Relaxed structures from a DFT study of SiMe3(NHSiMe3) adsorbed on bare GaAs(110)

They can include metastable forms and reference structures, such as a clean host or a free molecule. Learned potentials proposed many of the starting structures, and made any amorphous part.

A slab (As30C6Ga30H19NSi2), relaxed in r2SCAN+rVV10 with the first 24 atoms held:
88
Lattice="11.9803 0 0 0 11.2952 0 0 0 32" pbc="T T F"
As 1.997 1.584 5
As 5.99 1.583 5.001
As 9.984 1.584 5
As 1.997 7.231 5
As 5.99 7.231 5
As 9.984 7.231 5
Ga 0 0.397 5.671
Ga 3.993 0.396 5.671
Ga 7.987 0.396 5.671
Ga 0 6.044 5.671
Ga 3.993 6.044 5.671
Ga 7.987 6.044 5.671
Ga 1.996 2.787 7.159
Ga 5.99 2.787 7.159
Ga 9.984 2.787 7.159
As 0 4.211 7.239
As 3.993 4.21 7.239
As 7.987 4.21 7.239
Ga 1.997 8.434 7.158
Ga 5.99 8.434 7.159
Ga 9.984 8.434 7.158
As 0 9.858 7.238
As 3.994 9.858 7.238
As 7.987 9.858 7.238
As 1.999 1.406 9.208
As 5.988 1.415 9.226
As 9.988 1.422 9.231
Ga 3.994 5.667 9.208
Ga 7.987 5.651 9.229
Ga 11.979 5.657 9.23
As 1.997 7.094 9.237
As 5.992 7.09 9.228
As 9.981 7.09 9.239
Ga 0.002 11.278 9.234
Ga 7.987 11.286 9.231
Ga 3.997 11.267 9.28
As 3.99 4.177 11.144
As 0.015 4.201 11.204
As 7.976 4.187 11.199
As 0.013 9.861 11.242
As 7.975 9.871 11.235
Ga 2.011 2.759 11.255
Ga 5.968 2.76 11.293
Ga 9.988 2.796 11.288
Ga 2.033 8.449 11.313
Ga 5.963 8.443 11.296
Ga 9.982 8.456 11.309
As 4 9.909 11.34
Ga 3.992 5.955 12.727
Ga 0.006 0.444 12.774
Ga 7.97 0.441 12.792
Ga 8.007 6.007 12.763
Ga 11.976 6.018 12.782
Ga 4.005 0.214 13.246
As 1.997 1.645 13.405
As 5.972 7.135 13.407
As 2.03 7.154 13.443
As 9.982 1.609 13.453
As 5.987 1.651 13.461
As 9.985 7.215 13.461
H 6.925 9.785 14.017
H 1.106 9.95 14.17
H 3.749 9.342 14.61
C 7.071 9.998 15.076
N 3.958 10.231 15.085
C 0.937 10.133 15.233
H 7.544 10.975 15.213
H 0.194 10.928 15.357
H 7.757 9.233 15.452
H 0.511 9.211 15.636
Si 5.477 9.928 16.056
Si 2.513 10.584 16.144
H 3.352 1.651 16.176
H 4.633 7.589 16.319
H 1.642 1.567 16.544
C 2.599 1.069 16.709
H 6.304 7.74 16.827
H 5.698 0.963 16.869
C 5.332 8.237 16.852
C 5.64 11.273 17.338
H 2.461 8.432 17.415
C 2.472 9.494 17.665
H 2.828 1.116 17.777
H 5.008 8.299 17.891
H 6.591 11.104 17.852
H 4.858 0 18.095
H 1.523 9.718 18.164
H 3.268 9.675 18.386

A slab (As30C6Ga30H19NSi2), relaxed in r2SCAN+rVV10 with the first 24 atoms held:
88
Lattice="11.9803 0 0 0 11.2952 0 0 0 32" pbc="T T F"
As 1.997 1.584 5
As 5.99 1.583 5.001
As 9.984 1.584 5
As 1.997 7.231 5
As 5.99 7.231 5
As 9.984 7.231 5
Ga 0 0.397 5.671
Ga 3.993 0.396 5.671
Ga 7.987 0.396 5.671
Ga 0 6.044 5.671
Ga 3.993 6.044 5.671
Ga 7.987 6.044 5.671
Ga 1.996 2.787 7.159
Ga 5.99 2.787 7.159
Ga 9.984 2.787 7.159
As 0 4.211 7.239
As 3.993 4.21 7.239
As 7.987 4.21 7.239
Ga 1.997 8.434 7.158
Ga 5.99 8.434 7.159
Ga 9.984 8.434 7.158
As 0 9.858 7.238
As 3.994 9.858 7.238
As 7.987 9.858 7.238
As 1.997 1.427 9.228
As 5.991 1.425 9.229
As 9.983 1.425 9.229
Ga 3.997 5.649 9.229
Ga 11.976 5.649 9.229
Ga 7.987 5.651 9.228
As 1.997 7.079 9.226
As 5.991 7.085 9.233
As 9.983 7.086 9.233
Ga 0.001 11.287 9.24
Ga 3.993 11.287 9.239
Ga 7.987 11.288 9.235
As 3.997 4.199 11.208
As 7.987 4.205 11.209
As 11.977 4.199 11.209
As 0.002 9.866 11.243
As 3.992 9.866 11.242
As 7.987 9.86 11.239
Ga 1.997 2.783 11.295
Ga 5.995 2.78 11.297
Ga 9.98 2.78 11.297
Ga 1.997 8.44 11.288
Ga 5.986 8.439 11.306
Ga 9.988 8.439 11.307
Ga 7.987 0.409 12.8
Ga 4.006 6.022 12.775
Ga 7.987 6.027 12.778
Ga 11.968 6.022 12.775
Ga 0.003 0.366 12.871
Ga 3.991 0.366 12.871
As 1.997 1.617 13.445
As 1.997 7.195 13.424
As 5.995 1.601 13.459
As 9.979 1.601 13.459
As 5.995 7.213 13.459
As 9.979 7.213 13.46
H 3.222 9.735 14.646
H 0.764 9.733 14.652
H 4.958 9.852 15.025
H 11.013 9.858 15.049
C 0.042 10.118 15.381
C 3.954 10.116 15.367
H 0.136 11.205 15.464
H 3.864 11.204 15.454
H 0.839 7.079 16.227
H 3.163 7.076 16.224
H 4.848 7.283 16.687
H 11.139 7.286 16.702
C 0.188 7.526 16.981
C 3.82 7.525 16.972
Si 0.408 9.374 17.077
Si 3.601 9.373 17.067
N 2.007 9.791 17.601
H 0.404 7.053 17.941
H 3.61 7.054 17.935
H 5.839 9.922 17.969
H 10.158 9.924 17.998
H 2.009 10.583 18.232
C 4.81 10.123 18.274
C 11.19 10.124 18.295
H 4.693 11.209 18.331
H 11.308 11.209 18.352
H 4.675 9.716 19.279
H 11.334 9.716 19.298

A slab (As30C6Ga30H19NSi2), relaxed in r2SCAN+rVV10 with the first 24 atoms held:
88
Lattice="11.9803 0 0 0 11.2952 0 0 0 32" pbc="T T F"
As 1.997 1.584 5
As 5.99 1.583 5.001
As 9.984 1.584 5
As 1.997 7.231 5
As 5.99 7.231 5
As 9.984 7.231 5
Ga 0 0.397 5.671
Ga 3.993 0.396 5.671
Ga 7.987 0.396 5.671
Ga 0 6.044 5.671
Ga 3.993 6.044 5.671
Ga 7.987 6.044 5.671
Ga 1.996 2.787 7.159
Ga 5.99 2.787 7.159
Ga 9.984 2.787 7.159
As 0 4.211 7.239
As 3.993 4.21 7.239
As 7.987 4.21 7.239
Ga 1.997 8.434 7.158
Ga 5.99 8.434 7.159
Ga 9.984 8.434 7.158
As 0 9.858 7.238
As 3.994 9.858 7.238
As 7.987 9.858 7.238
Ga -0.001 0.006 9.226
Ga 3.993 0.004 9.228
Ga 7.99 0.005 9.226
As 1.997 1.439 9.235
As 5.991 1.437 9.236
As 9.984 1.439 9.229
Ga 0.001 5.641 9.235
Ga 3.995 5.636 9.242
Ga 7.984 5.638 9.24
As 1.998 7.071 9.227
As 5.99 7.074 9.228
As 9.982 7.071 9.229
As 0.002 4.214 11.239
As 3.996 4.219 11.247
As 7.984 4.218 11.246
As 3.993 9.846 11.205
As 7.993 9.853 11.206
As 11.977 9.851 11.203
Ga 2.002 2.792 11.311
Ga 5.989 2.789 11.313
Ga 9.981 2.794 11.301
Ga 1.992 8.433 11.288
Ga 5.997 8.434 11.29
Ga 9.985 8.427 11.295
Ga 3.985 0.371 12.775
Ga 7.994 0.38 12.776
Ga 11.972 0.377 12.771
Ga -0.001 6.058 12.798
Ga 3.995 6.02 12.869
Ga 7.986 6.024 12.863
As 1.989 7.259 13.449
As 5.993 7.274 13.444
As 5.987 1.544 13.457
As 1.988 1.552 13.455
As 9.988 1.573 13.45
As 9.988 7.25 13.463
H 7.597 3.86 14.602
H 3.66 3.562 14.818
H 5.008 4.724 14.753
C 4.095 4.446 15.291
H 9.074 4.536 15.334
H 3.364 5.261 15.264
C 7.999 4.394 15.47
H 7.525 5.378 15.547
H 8.115 1.133 16.151
H 9.573 1.851 16.827
C 8.496 1.744 16.973
H 5.723 2.107 17.038
Si 7.644 3.4 17.035
Si 4.577 4.128 17.087
N 5.947 3.083 17.196
H 5.804 6.284 17.302
H 2.901 2.354 17.484
H 2.22 3.94 17.826
C 4.998 5.781 17.843
H 4.127 6.441 17.803
H 8.335 1.196 17.905
C 3.119 3.328 17.93
H 9.37 4.537 18.387
C 8.289 4.4 18.474
H 7.836 5.392 18.521
H 5.3 5.684 18.887
H 3.306 3.177 18.995
H 8.089 3.895 19.422
